Computed values

With rigid-ion Morse (force field), we obtain for orthorhombic GeO₆Si₂ in C222 (+1.6% uniaxial strain along [100], other dimensions held) a strain-induced change in total energy of 2.206 meV per atom and a uniaxial stress (+ tensile, − compressive) of 2.951 GPa.
Calculations on wurtzite cadmium selenide (+0.5% uniaxial strain along [0001]) with DFT (LDA) yield a strain-induced change in total energy of 0.117 meV per atom and a uniaxial stress (+ tensile, − compressive) of 0.324 GPa.
Calculations on orthorhombic GeO₈Zr₃ in Pmmm (+3% uniaxial strain along [010], other dimensions held) with rigid-ion Morse (force field) yield a strain-induced change in total energy of 15.99 meV per atom and a uniaxial stress (+ tensile, − compressive) of 13.49 GPa.
Calculations on Hg4SnGeSe8 in C2 (+3.6% uniaxial strain along [010], other dimensions held) with DFT (PBE) yield a strain-induced change in total energy of 3.602 meV per atom and a uniaxial stress (+ tensile, − compressive) of 1.072 GPa.
With DFT (PBEsol), we obtain for orthorhombic CaTiO3 in Pnma (+0.5% uniaxial strain along [001]) a strain-induced change in total energy of 0.187 meV per atom and a uniaxial stress (+ tensile, − compressive) of 1.223 GPa.
Calculations on monoclinic titanium vanadium niobium oxide (TiV₂NbO₈) in Pm (+3% uniaxial strain along [001], other dimensions held) with PET-OMat-S (machine-learned potential) (remark: doubtful: it relaxed to a cell whose proportions differ from the given one's by over 8%) yield a strain-induced change in total energy of 5.248 meV per atom and a uniaxial stress (+ tensile, − compressive) of 3.060 GPa.
Calculations on 2H-GeSi (-1.5% uniaxial strain along [11-20]) with Tersoff (force field) yield a strain-induced change in total energy of 2.171 meV per atom and a uniaxial stress (+ tensile, − compressive) of -2.164 GPa.
With SevenNet-l3i5 (machine-learned potential), we obtain for monoclinic GeN₈Si₃Sn₂ in Pm (+3.6% biaxial strain in the (001) plane) a strain-induced change in total energy of 25.14 meV per atom and an average in-plane stress (tensile positive) of 8.402 GPa.
Calculations on diamond cubic tin (+1% biaxial strain in the (001) plane) with GFN1-xTB (tight binding) yield a strain-induced change in total energy of 1.286 meV per atom and an average in-plane stress (tensile positive) of 0.570 GPa.
With DFT (PBEsol), we obtain for tetragonal AsIn₂P in P4̄m2 (+0.5% biaxial strain in the (001) plane) a strain-induced change in total energy of 0.234 meV per atom and an average in-plane stress (tensile positive) of 0.405 GPa.
Calculations on rhombohedral magnesium cadmium zinc sulfide (Mg₂Cd₄ZnS₇) in R3̄m (+2% biaxial strain in the (0001) plane) with DFT (PBE) yield a strain-induced change in total energy of 6.431 meV per atom and an average in-plane stress (tensile positive) of 2.598 GPa.
With PET-OMat-S+D3(BJ) (machine-learned potential), we obtain for HfZr4O10 in I4/m (-0.75% biaxial strain in the (001) plane) a strain-induced change in total energy of 2.349 meV per atom and an average in-plane stress (tensile positive) of -4.658 GPa.
Calculations on t-selenium (+0.8% uniaxial strain along [11-20]) with PBE+D3(BJ) yield a strain-induced change in total energy of 0.104 meV per atom and a uniaxial stress (+ tensile, − compressive) of 0.181 GPa.
With DFT (PBEsol), we obtain for tetragonal HfZrO₄ (HZO) in P4̄m2 (+1.6% biaxial strain in the (110) plane) a strain-induced change in total energy of 6.690 meV per atom and an average in-plane stress (tensile positive) of 6.321 GPa.
Calculations on monoclinic As₂Br₂HgIn₂ in C2 (+2.25% shear strain between [001] and [010]) with MACE-MPA-0 (machine-learned potential) (remark: doubtful: it relaxed to a cell whose proportions differ from the given one's by over 8%) yield a strain-induced change in total energy of 0.327 meV per atom and a shear stress τ of 0.135 GPa.
Calculations on rhombohedral Al₂NP in R3m (+0.5% uniaxial strain along [1-100]) with PET-OMAD-S (machine-learned potential) yield a strain-induced change in total energy of 0.203 meV per atom and a uniaxial stress (+ tensile, − compressive) of 0.784 GPa.
With PET-OMAD-S+D3(BJ) (machine-learned potential), we obtain for 2H-silver indium oxide in P6₃/mmc (-1% biaxial strain in the (0001) plane) a strain-induced change in total energy of 1.788 meV per atom and an average in-plane stress (tensile positive) of -2.034 GPa.
With GFN1-xTB (tight binding), we obtain for a sheet of Mo3Se5S (-0.75% biaxial strain in its plane) a strain-induced change in total energy of 1.092 meV per atom and an average in-plane stress σ_2D (+ tensile, − compressive) of -0.738 N/m.
With DFT (PBE), we obtain for trigonal AlGaNP in P3m1 (+0.8% biaxial strain in the (0001) plane) a strain-induced change in total energy of 1.362 meV per atom and an average in-plane stress (tensile positive) of 1.726 GPa.
Calculations on Cd4Hg2STe5 in P3m1 (-1% uniaxial strain along [0001]) with MACE-MPA-0 (machine-learned potential) yield a strain-induced change in total energy of 0.524 meV per atom and a uniaxial stress (+ tensile, − compressive) of -0.473 GPa.
Calculations on orthorhombic intermetallic Hf₂ZrAl in Pmm2 (+1.6% biaxial strain in the (010) plane, other dimensions held) with PET-MAD-S 1.6 (machine-learned potential) yield a strain-induced change in total energy of 7.803 meV per atom and an average in-plane stress (tensile positive) of 3.549 GPa.
With PET-OMat-S (machine-learned potential), we obtain for orthorhombic Ba₂SmCu₃O₇ (SmBCO) in Pmmm (-3% biaxial strain in the (001) plane) a strain-induced change in total energy of 22.57 meV per atom and an average in-plane stress (tensile positive) of -9.064 GPa.
With SevenNet-l3i5 (machine-learned potential), we obtain for YSc2GaN4 in I4/mmm (-1% biaxial strain in the (100) plane) a strain-induced change in total energy of 3.160 meV per atom and an average in-plane stress (tensile positive) of -4.298 GPa.
With PBE+D3(BJ), we obtain for trigonal HfS₂Se₂Zr in P3̄m1 (+3% uniaxial strain along [1-100], other dimensions held) a strain-induced change in total energy of 7.806 meV per atom and a uniaxial stress (+ tensile, − compressive) of 3.628 GPa.